Computed values

formula  symmetry  system  method  remark  result  expt.
strontium hafnium antimonide (SrHfSb2)  R-3m  Se at the Sb position, 1 in every 14 substituted  DFT (r2SCAN)  -  cell parameter a 4.274 Å; lattice parameter c 22.51 Å; average bond length at the dopant site (6 nearest neighbors) 3.075 Å; ΔV_atom/V_atom -1.418 %  -
La8O4SeS7  P1  -  DFT (PBEsol)  doubtful  effective mass of electrons 1.53 m_0  -
hcp copper(0001)  P63/mmc  8.2 Å thick layer  DFT (PBEsol)  -  workfunction 4.9 eV  Cu (Fm-3m): work function = 4.7 eV (photoelectric)
hunchunite (PbAu2)  -  -  DFT (PBE)  -  cell parameter a 8.110 Å  a = 7.926 Å (cubic)